Computed values

Within MACE-MPA-0 (machine-learned potential), a neutral Rh vacancy in Nb6MnRh (Pm-3) (32-atom cell, from the pure elements) is found to have a formation energy of 3.97 eV.

A neutral Pt vacancy (site 2 of 3) in Sc2Pt8As (P4/mmm) (33-atom cell, from the pure elements) was studied in PBEsol, where its formation energy equals 2.12 eV.

Within r2SCAN, the Cs₂OsCl₆ (111) surface (Fm3̄m, #225) (11.7 Å thick film) is found to have a work function of 4.90 eV.

Within vdW-DF-cx, the MgZrIrAl (110) surface (F4̄3m, #216) (11.3 Å thick film) (remark: doubtful: it includes the strain energy of another functional's geometry) is found to have a surface energy of 1.98 J/m2.